Calculated properties

We ran HSE06 hybrid DFT on substitutional tin on the aluminum site (Sn_Al) in alpha-aluminum oxide (R-3c) (charge 0, spin 1/2, about C3 symmetry, nucleus: Al with 6 O at 1.85 to 1.97 Å, 3.67 Å from the atom with the most spin, mean of 3 alike) (remark: this charge is never the stable one) and found that its ²⁷Al quadrupolar coupling constant is 2.29 MHz, its quadrupole asymmetry parameter is 0.51 and its integrated spin magnetization in the atom's Voronoi volume is 0.001 electrons. When O on N's site next to a vacancy of Al in wurtzite AlN (P63mc) (charge -1, spin 1/2, about C1 symmetry, nucleus: Al with 4 N at 1.86 to 1.89 Å, 1.86 Å from the atom with the most spin) is calculated with r2SCAN on HSE06 geometries, the ²⁷Al quadrupolar coupling constant is 2.65 MHz and the integrated spin magnetization in the atom's Voronoi volume is -0.002 electrons.